Relaxed structures from a DFT study of the reaction Si-O + NH3 → Si-NH2 + H-O of one molecule with one Si-O bond in amorphous ZrSiO4

They can include metastable forms, forms that only their symmetry keeps from distorting, and reference structures, such as a clean host or a free molecule. Many lattices were held, and may come from another functional. Learned potentials proposed many of the starting structures, and made any amorphous part.

A cell of the film with the gas or its products, at a minimum along the reaction's path (3 H, 1 N, 72 O, 18 Si and 18 Zr atoms), relaxed in r2SCAN+rVV10:
112
Lattice="11.0825 0.2648 -0.0684 0.2659 10.9718 -0.0419 -0.0773 -0.031 11.6373" pbc="T T T"
O 0.763 8.074 0.317
O 4.64 3.441 0.695
O 9.789 4.005 0.661
O 1.297 5.034 0.789
Si 6.395 6.272 0.899
O 6.36 7.953 1.094
O 2.26 9.993 1.087
O 9.893 10.669 1.226
O 0.648 1.523 1.31
O 7.795 5.652 1.335
O 4.338 0.433 1.355
O 2.935 7.321 1.425
Zr 3.258 4.647 1.467
Si 1.772 8.455 1.514
Zr 5.791 1.943 1.605
O 7.483 3.023 1.578
Si 8.544 4.233 1.669
O 5.175 5.836 1.92
Si 3.452 10.641 2.044
O 2.369 3.119 2.409
O 7.068 0.209 2.498
Si 8.967 11.004 2.478
Si 1.429 1.867 2.735
O 0.995 8.711 2.882
O 3.768 9.296 2.949
Zr 4.389 7.342 3.107
O 2.374 0.573 3.197
O 9.147 4.498 3.174
O 9.269 1.358 3.257
O 5.171 2.542 3.35
O 3.063 5.641 3.377
O 9.875 7.099 3.637
O 9.001 9.758 3.608
O 0.598 4.785 3.712
Si 10.133 5.525 3.929
O 0.478 2.028 4.037
O 6.096 8.117 4.154
O 5.177 10.826 4.246
Zr 10.817 8.757 4.288
Si 1.825 5.543 4.434
Zr 7.013 10.09 4.39
Si 10.228 1.535 4.533
O 1.096 6.94 4.92
O 3.686 7.623 5.02
Zr 4.92 1.75 5.129
Zr 3.499 9.836 5.102
O 10.892 11.023 5.072
O 6.936 0.927 5.452
O 10.027 5.332 5.552
O 5.296 5.421 5.631
O 9.553 2.343 5.741
O 1.661 9.213 5.712
O 3.235 2.876 5.809
O 2.409 5.214 5.918
Zr 5.633 7.274 6.079
O 3.396 0.61 6.223
O 10.088 8.788 6.348
O 7.726 4.368 6.373
O 8.098 6.953 6.376
O 7.376 9.322 6.37
O 4.771 9.195 6.519
H 0.14 2.804 6.624
Si 8.815 5.479 6.586
Zr 7.753 2.435 6.725
O 5.692 2.851 6.681
Zr 2.076 7.259 6.731
H 1.213 4.066 6.757
Zr 4.219 4.382 6.922
Si 8.613 8.435 6.919
Si 2.505 1.871 7.028
N 0.995 3.124 7.106
Zr 0.332 10.329 7.135
O 1.337 0.758 7.463
O 3.761 6.556 7.594
O 0.804 6.224 7.924
H 0.76 3.185 8.1
O 9.411 5.489 8.1
O 6.032 7.445 8.082
O 1.505 8.848 8.148
O 9.643 0.43 8.176
O 3.315 2.531 8.32
Zr 5.674 9.475 8.32
O 8.59 2.712 8.529
O 8.643 8.541 8.525
O 6.441 0.135 8.843
Si 10.732 5.981 8.831
O 4.824 4.595 8.915
O 3.859 9.923 8.893
Si 9.276 1.506 9.351
Si 2.49 9.264 9.406
Zr 4.684 6.564 9.619
O 10.438 7.222 9.897
O 0.352 4.705 9.966
Si 9.386 8.509 9.979
O 2.844 7.766 10.056
Zr 4.043 3.168 10.246
O 10.595 1.799 10.333
O 5.609 8.487 10.253
O 10.181 9.843 10.274
O 1.681 10.32 10.274
Si 6.658 0.636 10.366
O 8.197 1.091 10.498
O 5.597 1.782 10.774
O 3.299 5.371 10.916
O 2.268 2.832 10.996
O 5.978 5.926 11.009
Zr 1.461 6.387 11.022
O 8.202 8.21 11.035
Si 6.721 8.786 11.397
O 6.779 10.406 11.444
Zr 0.367 3.193 11.557
Zr 0.224 10.701 11.568

A cell of the film with the gas or its products, at a minimum along the reaction's path (3 H, 1 N, 72 O, 18 Si and 18 Zr atoms), relaxed in r2SCAN+rVV10:
112
Lattice="11.0825 0.2648 -0.0684 0.2659 10.9718 -0.0419 -0.0773 -0.031 11.6373" pbc="T T T"
Zr 0.529 3.235 0.092
O 0.853 8.021 0.227
O 4.538 3.466 0.707
O 1.317 5.175 0.693
O 9.835 3.924 0.818
Si 6.408 6.265 0.902
O 6.401 7.943 1.066
O 2.295 9.929 1.093
O 9.866 10.636 1.188
O 0.601 1.363 1.288
O 7.816 5.633 1.291
O 4.367 0.372 1.351
Zr 3.202 4.8 1.409
O 3.033 7.292 1.474
Si 1.815 8.376 1.462
Zr 5.749 1.947 1.551
O 7.431 3.035 1.601
Si 8.527 4.216 1.708
O 5.205 5.835 1.951
Si 3.461 10.613 2.049
O 2.074 3.18 2.094
Si 8.964 11.014 2.441
O 7.062 0.213 2.481
Si 1.376 1.838 2.661
O 0.99 8.581 2.821
O 3.761 9.286 3.002
Zr 4.388 7.31 3.144
O 2.418 0.642 3.151
O 9.27 1.373 3.211
O 9.047 4.54 3.237
O 5.068 2.554 3.29
O 3.01 5.599 3.41
O 9.011 9.78 3.597
O 0.533 4.82 3.714
O 9.852 7.143 3.651
Si 10.075 5.564 3.937
O 0.465 2.052 3.981
O 6.077 8.127 4.19
O 5.19 10.816 4.236
Zr 10.837 8.786 4.257
Zr 7.036 10.092 4.373
Si 10.21 1.59 4.498
Si 1.767 5.531 4.469
O 1.07 6.941 5.001
O 3.653 7.582 5.045
O 10.872 11.072 5.048
Zr 4.953 1.746 5.053
Zr 3.588 9.741 5.128
O 6.939 1.008 5.37
O 5.189 5.358 5.554
O 9.974 5.387 5.561
O 9.494 2.404 5.684
O 1.693 9.271 5.651
O 3.143 2.747 5.802
O 2.293 5.131 5.963
Zr 5.636 7.168 6.098
O 8.062 7.069 6.279
O 3.669 0.461 6.391
O 7.654 4.469 6.4
O 10.145 8.831 6.36
O 7.448 9.468 6.373
O 4.828 9.071 6.546
O 5.646 2.866 6.628
Si 8.745 5.592 6.566
Zr 7.719 2.51 6.678
Zr 2.078 7.244 6.787
H 0.867 4.107 6.901
Zr 4.138 4.345 6.904
Si 8.644 8.514 6.903
Si 2.774 1.673 7.026
Zr 0.394 10.422 7.063
O 1.287 1.071 7.197
H 10.611 3.482 7.181
O 3.795 6.532 7.526
N 0.262 3.798 7.676
O 9.344 5.715 8.056
O 6.072 7.369 8.072
O 1.606 8.954 8.075
O 9.775 0.456 8.185
O 3.309 2.536 8.293
H 0.816 3.175 8.273
O 1.077 6.194 8.274
Zr 5.761 9.449 8.313
O 8.639 2.709 8.46
O 8.611 8.572 8.508
Si 10.826 5.597 8.672
O 6.401 0.19 8.821
O 4.822 4.579 8.853
O 3.946 9.95 8.89
Si 9.325 1.535 9.342
Si 2.565 9.301 9.389
Zr 4.711 6.54 9.596
O 10.46 7.126 9.807
Si 9.437 8.397 9.928
O 2.893 7.782 9.989
O 0.186 4.587 10.117
O 5.666 8.451 10.218
O 10.211 9.758 10.242
O 1.735 10.345 10.248
Zr 4.023 3.222 10.28
Si 6.665 0.647 10.351
O 8.207 1.103 10.441
O 10.606 1.798 10.361
Zr 1.354 6.395 10.744
O 5.619 1.794 10.83
O 3.281 5.344 10.819
O 2.243 2.781 10.862
O 5.931 5.882 11.03
O 8.242 8.149 11.002
Si 6.784 8.758 11.363
O 6.824 10.381 11.392
Zr 0.207 10.669 11.509

A cell of the film with the gas or its products, at a minimum along the reaction's path (3 H, 1 N, 72 O, 18 Si and 18 Zr atoms), relaxed in r2SCAN+rVV10:
112
Lattice="11.0825 0.2648 -0.0684 0.2659 10.9718 -0.0419 -0.0773 -0.031 11.6373" pbc="T T T"
O 0.732 8.026 0.375
O 9.797 4.02 0.629
O 4.625 3.447 0.726
O 1.314 5.004 0.815
Si 6.388 6.283 0.941
O 6.372 7.965 1.133
O 2.221 9.982 1.143
O 0.639 1.525 1.288
O 9.874 10.611 1.258
O 4.312 0.431 1.388
O 7.782 5.635 1.362
O 7.516 2.992 1.526
Zr 3.261 4.659 1.528
O 2.928 7.332 1.478
Zr 5.818 1.918 1.571
Si 8.556 4.218 1.649
Si 1.742 8.444 1.559
O 5.167 5.861 1.966
Si 3.421 10.644 2.074
O 2.368 3.109 2.422
Si 8.947 10.953 2.506
O 7.314 11.124 2.47
Si 1.398 1.871 2.721
O 0.976 8.7 2.938
O 3.737 9.32 3.01
O 2.337 0.584 3.218
O 9.178 4.458 3.154
Zr 4.363 7.367 3.16
O 9.23 1.31 3.281
O 5.324 2.519 3.33
O 3.052 5.67 3.44
O 9.877 7.058 3.645
O 8.982 9.731 3.66
O 0.616 4.772 3.785
O 0.404 2.037 3.976
Si 10.133 5.48 3.952
O 6.066 8.16 4.177
Zr 10.771 8.716 4.31
O 5.119 10.859 4.312
Zr 6.971 10.112 4.411
Si 10.191 1.547 4.546
Si 1.823 5.561 4.508
O 1.074 6.95 4.982
Zr 4.927 1.794 5.104
O 3.662 7.698 5.076
Zr 3.423 9.908 5.139
O 10.899 11.075 5.158
O 3.479 3.24 5.287
H 2.506 3.07 5.439
O 6.929 0.917 5.477
O 9.977 5.308 5.567
O 9.483 2.375 5.721
O 5.351 5.525 5.66
O 1.629 9.236 5.808
O 2.424 5.277 5.998
Zr 5.606 7.387 6.124
O 3.186 0.826 6.19
O 7.68 4.36 6.432
O 8.065 6.94 6.405
O 10.038 8.783 6.367
O 7.324 9.293 6.379
H 0.275 2.615 6.501
Si 8.781 5.463 6.616
O 4.723 9.337 6.56
N 1.25 2.845 6.683
O 5.649 2.852 6.694
Zr 7.738 2.425 6.757
Zr 2.06 7.282 6.792
H 1.305 3.826 6.936
Zr 4.258 4.46 6.881
Si 8.564 8.419 6.944
Zr 0.234 10.268 7.209
Si 2.315 1.677 7.364
O 3.788 6.637 7.614
O 1.305 0.542 7.903
O 0.799 6.194 7.946
O 9.392 5.492 8.123
O 6.022 7.526 8.127
O 9.536 0.462 8.153
O 1.406 8.792 8.242
O 3.337 2.524 8.308
Zr 5.609 9.519 8.385
O 8.628 8.551 8.541
O 8.542 2.745 8.576
Si 10.72 5.971 8.848
O 6.418 0.16 8.864
O 4.797 4.628 8.911
O 3.78 9.925 8.935
Si 9.242 1.529 9.363
Si 2.427 9.24 9.459
Zr 4.667 6.58 9.659
O 10.419 7.223 9.909
O 0.34 4.723 10.007
Si 9.372 8.51 9.992
O 2.821 7.744 10.094
O 10.575 1.786 10.329
Zr 4.04 3.219 10.277
O 5.563 8.513 10.313
O 10.172 9.848 10.265
Si 6.648 0.654 10.386
O 1.661 10.269 10.385
O 8.191 1.087 10.527
O 5.594 1.806 10.791
O 2.264 2.802 10.949
O 3.302 5.361 10.95
O 5.962 5.945 11.048
O 8.182 8.233 11.048
Zr 1.436 6.368 11.056
Si 6.704 8.803 11.432
Zr 0.367 3.186 11.517
O 6.757 10.429 11.468
Zr 11.263 10.983 11.524

A cell of the film after the reaction (3 H, 1 N, 72 O, 18 Si and 18 Zr atoms), relaxed in r2SCAN+rVV10:
112
Lattice="11.0825 0.2648 -0.0684 0.2659 10.9718 -0.0419 -0.0773 -0.031 11.6373" pbc="T T T"
O 0.63 8.204 0.439
O 9.769 4.093 0.536
O 4.712 3.44 0.692
Si 6.292 6.196 0.827
O 1.218 5.01 0.89
O 6.29 7.867 1.037
O 2.184 10.121 1.118
O 7.684 5.576 1.28
O 9.872 10.738 1.277
O 4.264 0.545 1.362
O 0.632 1.655 1.362
Zr 3.244 4.59 1.409
O 7.588 2.93 1.47
O 2.82 7.453 1.454
Zr 5.861 1.93 1.607
Si 8.539 4.216 1.578
Si 1.693 8.605 1.588
O 5.066 5.832 1.869
Si 3.4 10.74 2.07
O 7.035 0.247 2.504
Si 8.931 11.073 2.511
O 2.435 3.139 2.585
Si 1.386 1.935 2.81
O 3.728 9.37 2.938
O 0.96 8.896 2.972
O 9.139 4.478 3.083
Zr 4.333 7.395 3.055
O 2.309 0.617 3.262
O 9.22 1.401 3.328
O 5.41 2.627 3.347
O 3.002 5.723 3.323
O 9.779 7.078 3.6
O 8.924 9.8 3.606
O 0.555 4.869 3.682
Si 10.07 5.503 3.898
O 6.098 8.188 4.016
O 0.413 2.109 4.099
H 3.256 3.54 4.22
Zr 10.654 8.758 4.21
O 5.113 10.962 4.168
Si 1.758 5.681 4.375
Zr 6.928 10.141 4.389
Si 10.182 1.585 4.607
O 1.056 7.084 4.86
O 3.723 7.749 5.017
Zr 4.976 1.839 5.095
O 3.517 3.281 5.123
Zr 3.493 9.914 5.088
O 10.886 11.053 5.083
O 6.896 0.946 5.515
O 9.949 5.266 5.508
O 5.284 5.583 5.622
O 9.447 2.316 5.827
O 2.344 5.351 5.844
O 1.784 9.327 5.92
Zr 5.763 7.407 5.972
O 7.496 9.262 6.217
O 3.376 0.809 6.284
O 10.137 8.751 6.268
O 5.005 9.428 6.335
O 7.652 4.353 6.442
O 8.117 6.902 6.382
H 1.609 3.299 6.621
Si 8.803 5.412 6.616
Zr 1.969 7.305 6.748
Zr 7.672 2.43 6.813
O 5.529 2.881 6.775
Zr 4.087 4.516 6.809
Si 8.672 8.386 6.858
Zr 0.22 10.326 7.135
N 2.237 3.131 7.41
Si 2.666 1.432 7.639
O 3.601 6.538 7.68
O 1.259 0.657 7.777
O 0.672 6.206 7.803
O 5.939 7.547 7.998
O 9.405 5.413 8.13
O 9.557 0.436 8.186
H 1.753 3.479 8.244
O 1.105 8.767 8.244
Zr 5.478 9.478 8.32
O 8.751 8.506 8.445
O 8.447 2.683 8.646
O 3.548 9.635 8.576
Si 10.737 5.955 8.832
O 3.617 1.523 8.939
O 4.461 4.454 8.947
O 6.683 10.957 8.904
Si 9.237 1.493 9.387
Si 2.226 9.179 9.368
Zr 4.434 6.495 9.665
O 10.418 7.173 9.944
O 0.435 4.733 9.964
Si 9.35 8.456 9.951
O 2.608 7.726 10.058
O 10.581 1.803 10.331
Zr 4.137 2.933 10.308
O 5.4 8.477 10.258
O 10.117 9.788 10.326
O 1.644 10.31 10.308
Si 6.711 0.503 10.445
O 8.251 0.948 10.56
O 5.751 1.712 10.899
O 5.889 5.875 10.921
O 8.072 8.112 10.88
O 3.219 5.57 11.108
O 2.345 2.982 11.16
Zr 1.334 6.454 11.217
Si 6.613 8.687 11.332
Zr 0.353 3.213 11.526
O 6.762 10.287 11.51
Zr 11.23 10.957 11.501

A cell of the film with the gas or its products, at a minimum along the reaction's path (3 H, 1 N, 72 O, 18 Si and 18 Zr atoms), relaxed in r2SCAN+rVV10:
112
Lattice="11.027 0.1144 0.3811 0.112 11.259 0.0168 0.3667 0.0094 11.611" pbc="T T T"
Zr 6.877 9.542 0.304
Zr 1.882 8.084 0.54
Si 9.014 4.486 0.741
O 3.091 1.894 0.825
O 5.034 10.263 0.842
O 6.327 1.637 0.936
O 2.158 4.19 0.91
Zr 10.177 1.625 0.986
O 3.773 7.134 1.064
O 7.483 4.924 1.179
Zr 9.858 7.857 1.239
O 9.859 5.838 1.383
Zr 3.444 11.063 1.425
O 7.855 8.312 1.617
O 0.207 9.033 1.626
O 10.143 3.6 1.702
O 1.097 6.694 1.834
O 0.254 0.303 1.89
O 7.19 10.636 2.149
Si 7.057 0.992 2.195
Zr 0.548 4.858 2.209
O 2.835 9.318 2.21
O 5.239 4.2 2.367
O 8.606 1.448 2.491
Si 6.502 5.245 2.452
Zr 3.486 3.286 2.573
O 5.899 6.74 2.646
O 4.078 1.149 2.914
Zr 4.297 7.995 2.912
O 1.36 2.887 3.061
Si 11.055 10.315 3.109
O 2.58 5.004 3.438
O 9.455 10.207 3.485
O 9.049 7.388 3.631
Zr 7.625 8.954 3.639
O 6.524 1.391 3.732
O 7.532 5.073 3.743
O 5.446 9.339 3.82
O 0.803 9.953 4.14
Si 4.959 1.383 4.26
O 10.199 5.064 4.26
Si 8.784 5.943 4.317
O 3.3 7.37 4.448
Zr 8.741 0.687 4.538
Si 0.909 2.189 4.473
O 10.496 1.584 4.663
O 4.474 2.879 4.667
Si 2.747 5.894 4.785
O 2.139 1.22 4.909
O 7.443 10.454 5.181
O 6.927 7.957 5.332
O 1.242 6.08 5.44
O 4.707 0.35 5.454
O 0.757 3.309 5.647
Si 0.289 9.896 5.7
O 3.775 5.226 5.815
Zr 5.657 9.595 5.948
O 8.67 6.007 5.962
O 9.809 10.6 6.096
O 8.221 1.437 6.311
O 0.296 8.383 6.256
Zr 10.435 4.807 6.452
Zr 2.801 0.352 6.553
Zr 4.701 3.752 6.673
O 3.702 9.763 6.707
O 1.148 10.835 6.677
Si 0.958 7.024 6.806
O 6.63 3.346 6.872
Zr 7.371 7.215 7.237
Si 7.975 2.626 7.394
O 5.479 8.028 7.428
O 9.212 3.65 7.501
O 3.615 2.173 7.551
O 2.344 7.141 7.557
Zr 8.452 10.83 7.615
O 6.321 10.862 7.676
O 8.208 8.835 7.779
O 10.876 6.162 7.868
O 4.864 4.685 8.406
Zr 3.626 8.411 8.402
O 7.953 1.613 8.687
O 7.138 5.964 8.834
O 1.964 9.43 9.009
O 9.832 10.722 9.001
O 2.505 0.669 9.174
Si 3.644 1.851 9.163
Si 5.782 10.955 9.224
O 4.623 9.924 9.438
O 5.105 1.236 9.548
Si 6.033 4.966 9.498
H 9.848 4.533 9.891
O 6.749 3.619 10.024
Si 1.978 10.634 10.028
O 3.269 3.092 10.101
H 8.743 5.666 10.212
O 7.087 10.897 10.212
O 3.628 7.583 10.354
H 10.352 5.981 10.49
N 9.623 5.259 10.578
Si 9.984 10.618 10.574
O 0.47 10.983 10.581
Zr 7.512 1.96 10.71
O 5.342 5.596 10.829
O 0.644 7.651 11.089
O 1.088 2.275 11.235
Si 4.918 7.086 11.236
O 6.236 8.018 11.187
O 9.401 9.273 11.268
O 9.116 0.566 11.401
O 2.703 10.293 11.441
Si 2.521 2.898 11.542
O 9.067 3.009 11.553

A cell of the film with the gas or its products, at a minimum along the reaction's path (3 H, 1 N, 72 O, 18 Si and 18 Zr atoms), relaxed in r2SCAN+rVV10:
112
Lattice="11.027 0.1144 0.3811 0.112 11.259 0.0168 0.3667 0.0094 11.611" pbc="T T T"
Zr 6.855 9.464 0.351
Zr 1.83 8.075 0.543
O 3.122 1.802 0.803
Si 8.884 4.449 0.817
O 6.33 1.666 0.951
O 2.233 4.102 0.989
Zr 9.837 7.673 0.987
Zr 10.155 1.647 1.058
O 3.709 7.099 1.102
O 4.975 9.881 1.163
Zr 3.419 10.972 1.429
O 7.465 4.77 1.505
O 0.668 6.443 1.532
O 7.887 8.283 1.612
O 10.101 3.815 1.782
O 0.174 0.192 1.852
O 11.16 8.984 2.03
O 7.215 10.645 2.102
Si 7.05 0.991 2.202
O 2.691 9.32 2.246
Zr 0.645 4.716 2.386
O 8.596 1.489 2.508
O 5.196 4.197 2.544
Zr 3.52 3.171 2.581
Si 6.457 5.224 2.694
O 5.91 6.747 2.707
Zr 4.391 8.13 2.839
O 4.099 1.035 2.901
O 1.427 2.725 3.068
Si 11.02 10.186 3.09
O 2.552 4.941 3.417
O 9.046 7.21 3.538
O 9.432 10.161 3.51
O 6.514 1.362 3.735
Zr 7.683 8.878 3.665
O 5.562 9.285 3.941
O 7.429 5.066 4.03
O 0.754 9.85 4.139
Si 4.954 1.272 4.274
O 10.177 4.953 4.312
O 3.328 7.353 4.268
Si 8.785 5.893 4.431
Zr 8.758 0.658 4.54
Si 0.973 2.058 4.504
O 10.53 1.539 4.669
O 4.414 2.754 4.682
Si 2.819 5.901 4.709
O 2.172 1.059 4.915
O 7.504 10.472 5.189
O 1.297 6.092 5.33
O 7.103 7.879 5.354
O 4.743 0.24 5.46
O 0.872 3.229 5.634
O 3.862 5.224 5.717
Si 0.279 9.825 5.711
O 8.838 6.039 6.069
Zr 5.849 9.53 6.1
O 9.84 10.624 6.141
O 8.196 1.493 6.276
Zr 10.541 4.717 6.481
Zr 2.871 0.226 6.581
Zr 4.66 3.707 6.648
Si 1.057 6.984 6.733
O 11.251 8.415 6.667
O 1.214 10.695 6.676
O 3.833 9.693 6.764
O 6.593 3.38 6.897
Zr 7.462 7.152 7.33
Si 7.954 2.67 7.377
O 2.47 7.163 7.401
O 5.49 7.874 7.414
O 3.602 2.09 7.537
O 9.221 3.645 7.456
O 7.76 9.1 7.565
Zr 8.409 10.949 7.583
O 6.256 11.088 7.723
O 11.145 6.008 7.866
Zr 3.711 8.347 8.408
O 4.641 4.47 8.463
O 7.964 1.667 8.686
O 6.859 5.801 8.687
O 2.031 9.382 8.946
H 9.771 6.555 9.03
N 9.044 7.277 9.034
O 9.736 10.624 9.009
H 9.525 8.175 9.096
O 2.499 0.616 9.172
Si 3.599 1.837 9.159
Si 5.771 11.004 9.279
Si 5.839 4.856 9.49
O 4.717 9.861 9.478
O 5.031 1.241 9.656
H 8.49 7.15 9.881
Si 1.988 10.556 9.989
O 3.154 3.053 10.101
O 6.605 3.562 10.083
O 7.036 10.963 10.339
O 3.595 7.576 10.39
O 0.488 10.923 10.521
Si 9.976 10.638 10.578
Zr 7.499 1.979 10.71
O 5.21 5.531 10.832
O 0.697 7.856 10.954
O 6.226 7.914 11.207
Si 4.865 7.032 11.27
O 9.354 9.313 11.28
O 9.191 0.652 11.382
O 1.063 2.266 11.379
O 2.717 10.22 11.418
O 9.075 3.13 11.489
Si 2.534 2.846 11.583
O 9.764 5.868 11.854

A cell of the film after the reaction (3 H, 1 N, 72 O, 18 Si and 18 Zr atoms), relaxed in r2SCAN+rVV10:
112
Lattice="11.027 0.1144 0.3811 0.112 11.259 0.0168 0.3667 0.0094 11.611" pbc="T T T"
Zr 6.954 9.688 0.287
Zr 1.986 8.053 0.563
Zr 9.84 7.835 0.66
O 5.043 10.349 0.722
O 3.199 1.958 0.842
Zr 10.159 1.581 0.94
O 6.4 1.753 0.902
O 2.183 4.221 0.957
Si 9.114 4.94 1.026
O 3.962 7.221 1.053
O 7.529 4.984 1.334
Zr 3.473 11.093 1.394
O 10.043 3.688 1.498
O 8.013 8.44 1.524
O 0.146 0.171 1.799
O 9.983 6.083 1.831
O 11.113 8.989 1.839
O 1.471 6.672 1.944
Si 7.053 1.05 2.174
O 2.863 9.339 2.191
O 7.097 10.695 2.165
Zr 0.675 4.954 2.331
O 8.618 1.48 2.44
O 5.221 4.351 2.442
Zr 3.53 3.293 2.621
Si 6.517 5.334 2.592
O 6.052 6.891 2.748
O 4.137 1.155 2.899
O 1.342 2.9 3.026
Zr 4.268 7.996 2.955
Si 10.95 10.148 2.975
O 9.373 10.149 3.409
O 2.599 4.941 3.58
Zr 7.572 8.88 3.61
O 6.558 1.441 3.73
O 5.383 9.362 3.812
O 7.512 5.065 3.881
O 8.915 7.416 3.891
O 0.711 9.782 4.011
Si 4.992 1.386 4.261
Si 0.893 2.171 4.431
O 10.199 5.077 4.359
Zr 8.755 0.63 4.462
Si 8.767 5.935 4.467
O 3.31 7.354 4.515
O 10.5 1.546 4.59
O 4.473 2.881 4.658
O 2.142 1.202 4.821
Si 2.773 5.885 4.892
O 7.419 10.409 5.165
O 6.789 7.933 5.394
O 4.7 0.368 5.454
O 1.262 6.04 5.52
O 0.745 3.255 5.638
O 3.825 5.254 5.919
Zr 5.609 9.575 5.948
Si 11.276 9.927 5.972
O 9.788 10.559 6.02
O 8.657 5.958 6.108
O 8.227 1.432 6.211
Zr 2.762 0.35 6.494
Zr 10.443 4.763 6.529
O 1.138 10.774 6.523
O 11.274 8.447 6.622
O 6.665 3.414 6.692
Zr 4.721 3.725 6.687
O 3.659 9.767 6.688
Si 0.931 7.011 6.857
Si 7.94 2.625 7.275
Zr 7.341 7.244 7.274
O 3.537 2.188 7.522
O 9.222 3.562 7.51
O 5.445 8.068 7.532
Zr 8.389 10.841 7.509
O 2.312 7.174 7.606
O 6.255 10.855 7.628
O 8.215 8.872 7.793
O 10.885 6.129 7.941
Zr 3.582 8.465 8.426
O 7.714 1.621 8.539
O 4.932 4.499 8.489
O 7.143 5.927 8.798
O 9.762 11.012 8.921
O 1.889 9.481 9.034
Si 3.571 1.906 9.142
O 2.429 0.73 9.181
Si 5.706 11.013 9.162
O 4.512 10.041 9.417
O 5.055 1.307 9.501
Si 6.094 4.937 9.536
Si 1.924 10.696 10.041
O 3.198 3.129 10.109
O 6.856 3.647 10.143
O 7.019 10.959 10.137
H 9.66 3.381 10.385
O 3.731 7.658 10.369
H 8.737 5.706 10.45
H 10.401 5.678 10.471
Si 9.923 10.671 10.455
Zr 7.454 1.855 10.58
O 5.428 5.669 10.823
O 9.389 2.584 10.866
O 9.422 9.18 10.858
O 11.408 11.181 10.927
O 0.901 7.468 10.983
N 9.563 5.716 11.059
O 6.367 8.123 11.126
Si 5.063 7.184 11.204
O 1.159 2.201 11.388
O 8.941 0.305 11.543
O 2.636 10.358 11.46
Si 2.558 2.923 11.599

A cell of the film with the gas or its products, at a minimum along the reaction's path (3 H, 1 N, 72 O, 18 Si and 18 Zr atoms), relaxed in r2SCAN+rVV10:
112
Lattice="11.027 0.1144 0.3811 0.112 11.259 0.0168 0.3667 0.0094 11.611" pbc="T T T"
Zr 6.88 9.538 0.335
Zr 1.884 8.097 0.551
O 3.11 1.899 0.844
Si 9.022 4.497 0.76
O 2.171 4.194 0.927
O 6.326 1.632 0.957
Zr 10.19 1.636 1.007
O 5.027 10.161 0.963
O 3.784 7.166 1.07
O 7.493 4.938 1.199
Zr 9.865 7.863 1.252
O 9.87 5.846 1.399
Zr 3.446 11.062 1.456
O 7.862 8.316 1.64
O 0.206 9.044 1.636
O 10.157 3.611 1.717
O 1.108 6.703 1.841
O 0.271 0.311 1.907
Si 7.069 1.002 2.216
Zr 0.563 4.868 2.225
O 2.8 9.34 2.24
O 7.214 10.647 2.171
O 5.252 4.214 2.387
O 8.617 1.466 2.511
Si 6.51 5.265 2.47
Zr 3.502 3.294 2.59
O 5.902 6.759 2.655
O 4.088 1.149 2.937
Zr 4.322 8.049 2.901
O 1.374 2.893 3.078
Si 11.07 10.323 3.126
O 2.591 5.008 3.448
O 9.47 10.222 3.506
O 9.069 7.402 3.65
Zr 7.647 8.971 3.665
O 6.535 1.401 3.752
O 7.541 5.098 3.762
O 5.468 9.364 3.854
O 0.818 9.958 4.157
Si 4.97 1.391 4.281
O 10.212 5.073 4.276
Si 8.8 5.958 4.335
O 3.322 7.389 4.423
Si 0.924 2.196 4.489
Zr 8.756 0.7 4.556
O 10.511 1.592 4.678
O 4.482 2.889 4.68
Si 2.777 5.915 4.781
O 2.153 1.226 4.927
O 7.465 10.468 5.212
O 1.274 6.091 5.448
O 6.949 7.97 5.351
O 4.726 0.369 5.485
O 0.769 3.313 5.665
Si 0.307 9.901 5.716
O 3.818 5.257 5.808
O 8.685 6.017 5.981
Zr 5.674 9.607 5.969
O 9.83 10.607 6.112
O 8.246 1.45 6.334
O 0.315 8.388 6.271
Zr 10.448 4.812 6.47
Zr 2.815 0.364 6.575
Zr 4.715 3.771 6.681
O 3.719 9.777 6.727
O 1.165 10.84 6.695
Si 0.984 7.029 6.814
O 6.639 3.348 6.89
Zr 7.384 7.223 7.256
Si 7.987 2.634 7.418
O 5.495 8.04 7.447
O 9.22 3.664 7.525
O 3.618 2.196 7.562
O 2.368 7.151 7.567
Zr 8.472 10.835 7.625
O 6.345 10.867 7.706
O 8.227 8.839 7.798
O 10.905 6.164 7.879
O 4.872 4.693 8.421
Zr 3.64 8.424 8.418
O 7.963 1.62 8.711
O 7.146 5.967 8.851
O 1.979 9.441 9.026
O 9.836 10.731 9.025
O 2.513 0.683 9.178
Si 3.652 1.869 9.171
Si 5.793 10.97 9.248
Si 6.039 4.972 9.517
O 4.635 9.938 9.462
O 5.111 1.252 9.553
H 9.832 4.545 9.903
O 6.754 3.626 10.047
Si 1.991 10.648 10.041
O 3.283 3.102 10.121
H 8.734 5.678 10.238
O 7.073 10.922 10.269
O 3.634 7.592 10.361
H 10.347 5.991 10.499
N 9.618 5.27 10.595
Si 9.993 10.626 10.598
O 0.484 10.986 10.6
Zr 7.52 1.967 10.732
O 5.345 5.605 10.846
O 0.65 7.661 11.1
Si 4.928 7.1 11.242
O 6.251 8.023 11.176
O 1.104 2.275 11.255
O 9.405 9.283 11.291
O 9.132 0.579 11.422
O 2.726 10.316 11.452
Si 2.537 2.9 11.562
O 9.072 3.018 11.577
